## β-Si3N4(0001) with Cl and NH coverages of 6.0 and 6.0 nm⁻², reaction Mo(CO)6 → Mo(CO)5* + CO, 1.50 nm² periodic slab model
optB88-vdW//r2SCAN+rVV10 results
remark: r2SCAN+rVV10 missed its lab check on barriers
activation energy from the adsorbed state: 1.50 eV
ETS − E(separated reactants): 1.02 eV

## low-density a-InGaZnO4 (ρ = 5.53 g/cm³), O atom (bonded to 2 In, 1 Ga and 1 Zn; 3.04 Å from the defect) at an O vacancy holding one H (charge +1; as H on metal; the missing O was bonded to 1 Ga and 2 Zn; nearest metals Ga at 1.7 Å, Zn at 2.0 Å, Ga at 3.0 Å, Zn at 3.1 Å and Ga at 3.7 Å)
r2SCAN meta-GGA results
remark: such values missed their lab check; a learned potential made the glass; the sign means little, as η is near 1
¹⁷O quadrupole coupling constant (C_Q): -3.80 MHz
asymmetry parameter η of the electric field gradient tensor: 0.97

## SiPh(OMe)3 adsorbed on dried amorphous SiO2, with strained, exposed Si and 1.4 free OH per nm², coverage 0.69 per nm², reacted: split into SiC8H11O2 (on O) and CH3O (on Si), 1 Si-O bond opened
ωB97M-V//r2SCAN+rVV10 results
remark: the same calculation in r2SCAN+rVV10 missed its lab check; one small patch, and a learned potential made the glass; the surface is metastable, as it has a lower form; other products may be lower
adsorption energy of the reacted state relative to the gas-phase molecule (negative if exothermic): -2.24 eV

## clean GaAs(110), surface As atom (bonded to 3 Ga, and to Hf of the adsorbate; 0.3 Å below the adsorbate-free surface's top heavy atom; one of 2 alike) beside the adsorbed product of the step Hf(NMe2)4 → Hf(NMe2)3* + NMe2*, surface concentration Γ = 0.74 nm⁻²
r2SCAN on r2SCAN+rVV10 geometries results
remark: the product may have lower forms
ground-state Bader charge of As: -0.92 e
final-state Bader charge of As, including the core-hole charge: -0.89 e
range of initial-state As 3d5/2 core-level shifts among like atoms (max − min): 0.10 eV